Computed values

compound  space group  system  functional  result
Cu10Zr7  Cmce  -  r2SCAN  largest atomic moment 0.12 μB; magnetisation 0.05 T; size of the spin polarisation at Fermi level 1 %
Pt3Te2  R-3m  -  r2SCAN+D4  formation energy -0.21 eV/atom
CsTlNi2Mo3O12  P213  -  r2SCAN+U  formation energy -1.81 eV/atom
Zr3LiN4  Pm-3m  spin-orbit: if heavy  r2SCAN  phonon-limited resistivity at 300 K along the best direction in r2SCAN, with any correction for spin-orbit coupling 20.80 μΩ cm; ratio of the highest to the lowest resistivity by direction in r2SCAN, with any correction for spin-orbit coupling 1.00; phonon-limited resistivity at 77 K by Ziman's formula 1.30 μΩ cm; rise of the phonon-limited resistivity with temperature at 300 K in r2SCAN, with any correction for spin-orbit coupling 0.476 % per K; Drude lifetime of the electrons at 300 K in r2SCAN, with any correction for spin-orbit coupling 9.2 fs; plasma energy in r2SCAN, with any correction for spin-orbit coupling 5.06 eV
Ga2Y(10-11) surface  P6/mmm  -  r2SCAN  work function 4.09 eV
In4Rh3Ru  P4/mmm  -  r2SCAN+rVV10  density 11.13 g/cm³; energy above competing phases 7 meV/atom; cohesive energy 4.78 eV/atom; states at Fermi level 0.17 per eV per atom
Ag2LiSbSeS3  P1  -  HSE06  calculated least direct gap 1.67 eV
Ca2Na2N  P-3m1  spin-orbit: if heavy  r2SCAN  resistivity at 300 K of a square wire 8 nm wide in r2SCAN, with any correction for spin-orbit coupling 16.6 μΩ cm